Simulation summary

At the DFT-LDA level, CdMgO6Zn4 in Cmmm shows a ΔH_mix relative to MgZn2O3 (I4/mmm) and CdZn2O3 (I4/mmm) of 16.69 meV per atom.